Computed values

SnZr2 (I4/mcm, No. 140) | DFT-PBEsol | formation energy: -0.5 eV/atom
Mg2Ni (I4/mcm) | BEEF-vdW | formation energy: -0.2 eV/atom [expt.: Mg2Ni (hexagonal, P6222): formation enthalpy = -12.4 kcal/mol (298 K)]
C4Mo2NbTi (Pmm2, No. 25) | DFT-PBEsol | formation energy: -0.4 eV/atom
Al4InP5 (Imm2, No. 44) | DFT-PBEsol | formation energy: -0.5 eV/atom
ZnGa2HfN4 (I-42m) | DFT-PBEsol | formation energy: -0.7 eV/atom
Cs2IrO6Rb (Fm-3m, No. 225) | MACE-MPA-0+D3(BJ) (machine-learned potential) | formation energy: -1.2 eV/atom
Rb2CaThSe4 (P2/m) | DFT-PBEsol | formation energy: -1.7 eV/atom
BeSb2Sr2 (Cmc21, No. 36) | rMS-RPBEl | formation energy: -0.7 eV/atom
O8Sr2Zr3 (C2/m, No. 12) | DFT-HSE06 (remark: doubtful: two programs disagree under PBEsol) | formation energy: -3.4 eV/atom
AgBaSr (I4mm, No. 107) | PET-MAD-S 1.6 (machine-learned potential) | formation energy: -0.2 eV/atom
AgCdNaS2 (P3m1, No. 156) | r²SCAN+D3(BJ) (remark: doubtful: it includes the strain energy of another functional's geometry) | formation energy: -0.8 eV/atom
V4InSnC2 (P-6m2) | DFT-r2SCAN | formation energy: -0.4 eV/atom